Q: What does PBEsol on HSE06 geometries give for the complex formed by a substitutional Cl impurity at the C site and a substitutional Al impurity at the Si site in 4H-CSi (4H polytype, charge +1, spin 1/2, on the hexagonal site of C and the hexagonal site of Si, about Cs symmetry, nucleus: C with 4 Si at 1.83 to 1.91 Å, 1.83 Å from the atom with the most spin)?
A: The isotropic ¹³C hyperfine coupling a is 25.0 MHz, the axial ¹³C hyperfine coupling b (A∥ = a + 2b) is 1.24 MHz and the net spin on the atom (in its Voronoi cell) is 0.026 electrons.

Q: What does r2SCAN on HSE06 geometries give for the complex formed by substitutional O and substitutional Al in diamond (C) (charge -2, spin 1/2, about C1 symmetry, nucleus: C with 1 O at 1.29 Å and 3 C at 1.50 to 1.53 Å, 3.0 Å from the atom with the most spin) (remark: in a test radical the isotropic part was over 25% off the all-electron value)?
A: The isotropic ¹³C hyperfine coupling a is 29.4 MHz and the axial ¹³C hyperfine coupling b (A∥ = a + 2b) is 4.62 MHz.